Ge (Cmcm, orthorhombic)
functional: PBEsol
remark: doubtful: the gap is so narrow that the bands may be crossed or inverted
computed band gap: 0.1 eV

PdNi(100) (C2/m, monoclinic), 12.8-Å-thick slab
functional: PBEsol
computed band gap: 0.0 eV

B1 KF(110), 9.4-Å-thick slab
functional: PW91
computed band gap: 4.7 eV
lab value: bulk KF (rock-salt, Fm-3m): band gap = 11.0 eV (approximate)

Al3PAs2 (Cc, monoclinic)
functional: PBE
computed band gap: 1.5 eV

ordered Hf0.5Zr0.5Ge0.5Si1.5 (C2, monoclinic)
functional: PBE
computed band gap: 0.0 eV

ordered Ga0.5Al0.5N(010) (Cm, monoclinic), 7.9-Å-thick slab
functional: PBE
computed band gap: 2.1 eV

BN (Fmm2), sheet, 3 layers
functional: rSCAN
computed band gap: 4.3 eV
lab value: BN (hexagonal, P63/mmc): band gap = 5.9 eV (monolayer, 298 K, approximate value)

TiO2 (P42/nmc, tetragonal)
functional: HSE06
computed band gap: 4.0 eV
lab value: TiO2 (phase not stated): band gap = 3.0 eV (bulk)

ordered Si0.5Sn0.5 (P63/mmc, hexagonal)
functional: HSE06@PBE
computed band gap: 0.8 eV

ordered W0.5Mo0.5Te2 (Pmma, orthorhombic), atomically thin sheet, 2-layer
functional: HSE06@PBE
computed band gap: 1.4 eV

monoclinic Ga2O3
functional: PBE
computed band gap: 2.0 eV
lab value: band gap = 4.9 eV (direct)

Sb2Se3 (Pnma, orthorhombic), atomically thin sheet, 3-layer
functional: HSE06@PBE
computed band gap: 1.2 eV
lab value: bulk Sb2Se3 (Pnma): band gap = 1.2 eV (300 K)